First-principles data

Within DFT (r2SCAN), NiPt3Zn2 [P4/mmm] is found to have a nearest neighbours (Ni–Pt) of 2.59 Å and a nearest neighbours (Pt–Zn) of 2.62 Å. Ti12Ga3Al [P4/mmm] was studied in DFT (r2SCAN) (remark: With all its spins parallel, the crystal lies 6.6 meV per spin above this order in r2SCAN, which is far less than in the model. So its spins don't follow the model, and none of these values can be relied on), where its Curie Weiss temperature equals -138 K. Within DFT (r2SCAN), Mg2PdAl [P63/mmc] is found to have a colour CIELAB (L*) of 83, a colour CIELAB (a*) of -3, a colour CIELAB (b*) of 12 and a colour CIELAB (C*) of 13. Within DFT (r2SCAN), Er5Ge3C [P63/mcm] is found to have a permittivity at 633 nm (ε1) of 6.7 and a permittivity at 633 nm (ε2) of 13. Within hybrid DFT (HSE06), C4H5ErN2O7S [P21/c] (remark: 4f levels left out) is found to have a theoretical band gap of 4.8 eV. Within DFT (r2SCAN), Heusler Pd2TiSn [Fm-3m] is found to have a plasma frequency of 3.76 eV, a rms Fermi velocity of 4.00 ×10⁵ m/s and a resistivity times mean free path of 14.2 ×10⁻¹⁶ Ω m². Within hybrid DFT (HSE06), Cd4BeS5 [I-4] is found to have a theoretical band gap of 2.6 eV. EuSiF6 [R-3m] was studied in DFT (r2SCAN), where its energy above hull equals 0.0 meV/atom, its cohesive energy equals 5.26 eV/atom and its density equals 5.21 g/cm³. Ba4RhCuZn2 [P-6m2] was studied in r2SCAN+rVV10, where its permittivity at 633 nm (ε1) equals -5.0 and its permittivity at 633 nm (ε2) equals 11. Within r2SCAN+U, NiSiF6 [R-3] is found to have a hole mass (in the ab plane) of 6.8 m_e and a hole mass (along c) of 5.2 m_e. LaPdGe [P-6m2] was studied in DFT (r2SCAN), where its mean Bader basin volume (La) equals 21.7 Å³, its mean Bader basin volume (Pd) equals 23.4 Å³ and its mean Bader basin volume (Ge) equals 22.7 Å³. Sc6Co2In [Immm] was studied in DFT (r2SCAN), where its states at the Fermi level equals 0.75 per eV per atom.